Crystal, Space group, System, Method, Calculated minimum direct energy gap [eV], measured
Mg5S3Se2(010) slab, Cm, slab thickness = 8.2 Å, DFT-PBEsol, 2.973, -
Li3YBi2(10-10) slab, P-3m1, slab thickness = 8.1 Å, DFT-PBE, 0.337, -
CaCl2, Fm-3m, -, HSEsol, 6.174, "CaCl2 (Pnnm): band gap = 10.5 eV (single crystal, XPS and quantum yield)"
MgCd2Zn3O6, -, "(10-10)-oriented film, ~10 Å slab cut parallel to {11-20} of the hexagonal parent structure, with Hg occupying the outermost Cd sites", DFT-PBE, 1.239, -
Al2PAs(11-20) slab, P3m1, slab thickness = 5.9 Å, DFT-HSE06, 2.126, -
InGaS2, P63mc, "isolated sheet, 3-layer slab", r2SCAN+D3(BJ), 1.464, -
SiGe(11-20) slab, P-6m2, "film thickness: 7.8 Å, termination: H", PBEsol0, 3.428, -
Li2HfF6(11-20) slab, P-31m, slab thickness = 7.5 Å, HSE06@PBE, 6.787, -